Computed values

| compound | system | method | zero-point energy [eV] |
|---|---|---|---|
| gaseous InCl2(NSi2H6)⁻ | doublet, anion of: dichloro(disilylamido)indium | ωB97X-D3(BJ) | 1.594 |